DFT results

At the r2SCAN level, hexagonal Nb₄GaC₂As in #187 shows an interband ε2 averaged over 800–2500 nm of 36.
According to r2SCAN, hexagonal scandium tantalum boride ScTaB₄ in #191 has an interband ε2 averaged over 800–2500 nm of 27.
At the r2SCAN level, rhombohedral intermetallic CrIr₂Pd in #166 shows an interband ε2 averaged over 800–2500 nm of 65.
According to r2SCAN, La3IrGa3Si2 in P-62m has an interband ε2 averaged over 800–2500 nm of 18.
According to r2SCAN, monoclinic intermetallic Nb₇Ga₃ in #12 has an interband ε2 averaged over 800–2500 nm of 51.
At the r2SCAN level, tetragonal intermetallic Zr₅Fe₄Zn in #123 shows an interband ε2 averaged over 800–2500 nm of 42.
According to r2SCAN, hexagonal calcium palladium aluminum germanide Ca₃PdAl₃Ge₂ in #189 has an interband ε2 averaged over 800–2500 nm of 19.
At the r2SCAN level, orthorhombic intermetallic PdPt₅Sn₂ in #55 shows an interband ε2 averaged over 800–2500 nm of 23.
According to r2SCAN, orthorhombic intermetallic Sc₂NiPt₂Cu in #72 has an interband ε2 averaged over 800–2500 nm of 43.
According to r2SCAN, YIr2Sn2 in P4/nmm has an interband ε2 averaged over 800–2500 nm of 34.
At the r2SCAN level, MgAg3Au2 in Cmmm shows an interband ε2 averaged over 800–2500 nm of 34.
According to r2SCAN, tetragonal lanthanum platinum gold silicide LaPtAuSi₂ in #129 has an interband ε2 averaged over 800–2500 nm of 21.
According to r2SCAN, monoclinic yttrium silver germanide Y₃Ag₂Ge₄ in #12 has an interband ε2 averaged over 800–2500 nm of 26.
According to r2SCAN, orthorhombic scandium titanium arsenide Sc₃TiAs₄ in #65 has an interband ε2 averaged over 800–2500 nm of 12.
At the r2SCAN level, rhombohedral intermetallic Sr₃Pt₂ in #148 shows an interband ε2 averaged over 800–2500 nm of 27.
At the r2SCAN level, Ag5Au6Zn in Cmmm shows an interband ε2 averaged over 800–2500 nm of 13.
At the r2SCAN+rVV10 level, monoclinic La₄GeAs₂S in #10 shows an interband ε2 averaged over 800–2500 nm of 14.
According to r2SCAN, orthorhombic titanium vanadium carbide TiVC in #62 has an interband ε2 averaged over 800–2500 nm of 26.
According to r2SCAN, tetragonal intermetallic YPt₂Cu₂ in #139 has an interband ε2 averaged over 800–2500 nm of 30.
At the r2SCAN level, orthorhombic intermetallic RuRhPt in #44 shows an interband ε2 averaged over 800–2500 nm of 109.
According to r2SCAN, tetragonal intermetallic Ni₆CuAl in #123 has an interband ε2 averaged over 800–2500 nm of 50.
At the r2SCAN level, MnRhPtGa in I-4m2 shows an interband ε2 averaged over 800–2500 nm of 33.
At the r2SCAN level, tetragonal intermetallic Ta₂W₃ in #123 shows an interband ε2 averaged over 800–2500 nm of 27.
According to r2SCAN, tetragonal intermetallic CoAl₂ in #123 has an interband ε2 averaged over 800–2500 nm of 5.8.
At the r2SCAN level, hexagonal intermetallic TcRu₃ in #194 shows an interband ε2 averaged over 800–2500 nm of 55.
At the r2SCAN level, tetragonal tantalum ruthenium rhodium germanide TaRuRhGe in #119 shows an interband ε2 averaged over 800–2500 nm of 29.
According to r2SCAN, rhombohedral yttrium iridium boride Y₂Ir₅B₂ in #166 has an interband ε2 averaged over 800–2500 nm of 48.
At the r2SCAN+rVV10 level, monoclinic barium platinum gold antimonide BaPtAuSb₂ in #11 shows an interband ε2 averaged over 800–2500 nm of 27.
At the r2SCAN level, SrZn3Ge2 in C2/m shows an interband ε2 averaged over 800–2500 nm of 29.
According to r2SCAN, Hf3Fe2Ru in P4/mmm has an interband ε2 averaged over 800–2500 nm of 33.
According to r2SCAN, tetragonal ordered Mg₀.₂Zn₀.₈Au in #123 has an interband ε2 averaged over 800–2500 nm of 23.
According to r2SCAN, MoAlB4 in Immm has an interband ε2 averaged over 800–2500 nm of 18.